DFT results

1. niobium diboride (space group P6/mmm), Nb-site Ta: RPBE on r2SCAN geometries (remark: not checked against measurements) Ta impurity formation energy, referenced to bulk Ta and bulk Nb 0.21 eV
2. niobium disilicide (space group P6222), Nb-site La: PBEsol on r2SCAN geometries (remark: not checked against measurements) La impurity formation energy, referenced to bulk La and bulk Nb 4.11 eV
3. Ni2Si (space group Pnma), interstitial Re: optB86b-vdW on r2SCAN geometries (remark: not checked against measurements; it pushes an atom of Ni off its site) E_sol(Re) vs. bulk Re 3.80 eV
4. added Ni atom in a-MgAl2O4, in charge state +2, EF = (E_VBM + E_CBM)/2, averaged over the most favourable site per cell: PBEsol on r2SCAN geometries (remark: not checked against measurements; a learned potential made the glass) E_sol vs. bulk Ni 2.59 eV, solution energy relative to an isolated Ni atom -2.87 eV
5. platinum (space group Fm-3m), P interstitial defect, ground-state site, P–Pt coordination number 6, phosphorus uptake from PH3 with H2 evolution: RPBE on rescaled r2SCAN geometries (remark: not checked against measurements; run without spin, though r2SCAN would give the crystal moments) E_sol (no ZPE) 0.56 eV, impurity solution energy after r2SCAN zero-point correction 0.42 eV
6. hafnium carbide (space group Fm-3m), C-site Ga, chemical potentials bounded by the elemental phases or spontaneous vacancy formation, competing compounds not considered: optB86b-vdW on r2SCAN geometries (remark: not checked against measurements) solution energy of Ga under Hf-rich conditions, relative to bulk Ga 2.43 eV, solution energy of Ga under C-rich conditions, relative to bulk Ga 3.84 eV
7. cobalt disilicide (space group Fm-3m), Si-site Rh: RPBE on r2SCAN geometries (remark: not checked against measurements) Rh impurity formation energy, referenced to bulk Rh and bulk Si 0.65 eV
8. non-crystalline Ga2O3, one triplet O2 molecule, energetically preferred site in one glass model, centered 2.13 Å from the nearest atom of the unperturbed network, closest approach O–O at 2.50 Å: r2SCAN+rVV10 (remark: not checked against measurements; a learned potential made the glass; bonds of the glass change; the search can miss sites where the gas takes an electron or reacts) E(host + dissolved gas) − E(host) − E(free gas) 0.57 eV, vibrational zero-point contribution to the solution energy E_sol 0.05 eV
9. diniobium nitride (space group P-31m), Nb-site Au, chemical potentials bounded by the elemental phases or spontaneous vacancy formation, competing compounds not considered: optB86b-vdW on r2SCAN geometries (remark: not checked against measurements) solution energy of Au under Nb-rich conditions, relative to bulk Au 3.19 eV, solution energy of Au under N-rich conditions, relative to bulk Au 1.62 eV
10. zirconium nitride (space group Fm-3m), N-site Ga, chemical potentials bounded by the elemental phases or spontaneous vacancy formation, competing compounds not considered: optB86b-vdW on r2SCAN geometries (remark: not checked against measurements) solution energy of Ga under Zr-rich conditions, relative to bulk Ga 3.11 eV, solution energy of Ga under N-rich conditions, relative to bulk Ga 5.93 eV
11. hafnium (space group P63/mmc), Na on a lattice site: RPBE on r2SCAN geometries (remark: not checked against measurements) E_sol(Na) vs. bulk Na 1.85 eV
12. TiTaN2 (space group I41/amd), Ge on N's site, an ordered alloy: PBEsol on r2SCAN geometries (remark: not checked against measurements) Ge impurity formation energy, referenced to bulk Ge and N2 6.71 eV